[r2SCAN meta-GGA] Ni–Pd metallic glass (80 at.% Ni and 20 at.% Pd) (remark: a learned potential made the glass): mass density ρm = 9.633 g/cm^3, average coordination number Z = 12.2, average distance between bonded atoms = 2.538 Å, formation energy E_f = 0.120 eV/atom
[r2SCAN meta-GGA] a-Zn0.56Ge0.24In0.2O1.34 (remark: a learned potential made the glass): zero-frequency dielectric constant = 12.3
[r2SCAN with HSE06's shift] amorphous Zr36La26Nb23Y15 oxide (remark: a learned potential made the glass): calculated Tauc gap = 4.52 eV, n at 633 nm = 2.148
[r2SCAN with HSE06's shift] glassy 40.9Al2O3-48.5HfO2-10.6Ta2O5 (mol%) (remark: a learned potential made the glass): calculated Tauc gap = 5.12 eV, n at 633 nm = 1.905
[a learned potential] a-Ge0.295As0.2Se0.505: ρ_mass = 4.349 g/cm^3, atom density = 34.33 atoms/nm³, MCN = 2.799
[r2SCAN+D3] amorphous As20Se48S32 (remark: a learned potential made the glass): energy of formation = 0.0333 eV/atom
[r2SCAN with HSE06's shift] a-Zr0.89Al0.11O1.94 (remark: a learned potential made the glass): calculated Tauc gap = 5.14 eV, n at 633 nm = 2.140
[r2SCAN meta-GGA] a-In0.18Ge0.16Te0.11Se0.55 (remark: a learned potential made the glass): zero-frequency dielectric constant = 14.3